DFT results

Q: What does PBE+D3 give for In2GaAl3N6 [#8] (+1.5% (001) biaxial strain)?
A: The mean electron effective mass is 0.18 m_e.

Task: estimate the DFT (LDA) result for ZrGeO4 [Pmn21] (-1.5% biaxial strain in the (100) plane).
Answer: mean electron effective mass 0.43 m_e